At the r2SCAN meta-GGA level, BaSrTe2 [P4/mmm] (at 1 GPa) shows a (V − V0)/V0 of -2.835 %.
At the HSE06 hybrid DFT level, NbVO5 [P4/nmm, #129] (at 9 GPa) shows a (V − V0)/V0 of -7.986 %.
According to r2SCAN meta-GGA, layered LiMoO2 [R-3m, #166] (at 6 GPa) has a (V − V0)/V0 of -3.116 %.
At the r2SCAN meta-GGA level, SrMgZnGa2 [I-4m2, #119] (at 4 GPa) shows a (V − V0)/V0 of -6.544 %.
At the r2SCAN+rVV10 level, PbO [Pnma, #62] (at 1 GPa) shows a (V − V0)/V0 of -3.370 %.
At the r2SCAN meta-GGA level, RaSnF6 [R-3, #148] (at 6 GPa) shows a (V − V0)/V0 of -10.14 %.
At the r2SCAN meta-GGA level, Y2ZrN3 [P-3m1, #164] (at 8 GPa) shows a (V − V0)/V0 of -3.650 %.
According to r2SCAN meta-GGA, Ni2AuSn2 [P3m1] (at 6 GPa) has a (V − V0)/V0 of -4.059 %.
At the r2SCAN meta-GGA level, Zr2VFe3 [R-3m, #166] (at 16 GPa) (remark: doubtful) shows a (V − V0)/V0 of -10.10 %.
According to r2SCAN meta-GGA, Ga4Te3Se3 [P1, #1] (at 8 GPa) has a (V − V0)/V0 of -16.01 %.
According to r2SCAN meta-GGA, CuIn2PSe2 [I-4m2, #119] (at 8 GPa) has a (V − V0)/V0 of -9.465 %.
At the r2SCAN meta-GGA level, IrPt2Al2 [P-3m1, #164] (at 5 GPa) shows a (V − V0)/V0 of -2.303 %.